Calculations on trigonal Mn5HgS4Se2 (P3m1, No. 156) with SevenNet-0 (machine-learned potential) yield a ΔE_f of -0.41 eV atom⁻¹. Calculations on hexagonal SrAg3Ga2 (P6/mmm, No. 191) with r²SCAN yield a near-Fermi-level density of states (DOS, window half-width ≈ 0.2 eV) of 0.463 states/eV per atom. With CHGNet 0.3.0+D3(BJ) (machine-learned potential), we obtain for rhombohedral Sc3In3WO12 (R3, No. 146) a B_0 of 146 GPa. With r²SCAN, we obtain for monoclinic TiZrVTe6 (Cm, No. 8) (+0.8% isotropic strain within the (001) plane) a net magnetization of 0.20 Bohr magnetons per atom. With PBEsol, we obtain for L21 NbCo2Al (-0.5% strain applied along the [001] axis) a net magnetization of 0.50 Bohr magnetons per atom. As measured, unstrained NbCo2Al (L2_1, Fm-3m) has a saturation moment per atom of 0.338 μB. Calculations on monoclinic Si5Ge6C (Pm, No. 6) (under an applied pressure of 6 GPa) with LDA yield a theoretical VBM–CBM gap of 0.00 eV. Calculations on orthorhombic Sc3Ni (Cmcm, No. 63) (-4.5% isotropic strain within the (001) plane) with MACE-MPA-0 (machine-learned potential) yield an E_strain of 20.56 meV atom⁻¹ and a mean in-plane stress σ_∥ (positive = tensile) of -3.499 GPa. Calculations on orthorhombic Cs3NaSe4 (Immm, No. 71) with PBEsol+D3(BJ) (remark: doubtful: the gap is so narrow that the bands may be inverted) yield a harmonic average of the effective mass of holes over crystal directions of 0.915 m_e. With r²SCAN, we obtain for orthorhombic ZrTa3Zn2 (Fmm2, No. 42) a volume of 17.3 Å^3/atom. With PBEsol, we obtain for tetragonal Ti3Ru2Cu (P4/mmm, No. 123) a volume of 14.1 Å^3/atom. With r2SCAN+D3(BJ), we obtain for triclinic C4H8N2O2Te (P-1, No. 2) (remark: doubtful) an effective mass of electrons of 3.06 m_e. Calculations on orthorhombic PbPtO3 (Cmcm, No. 63) (using the BaPtO3 cell parameters) with r2SCAN0 yield a theoretical E_g (direct) of 2.486 eV.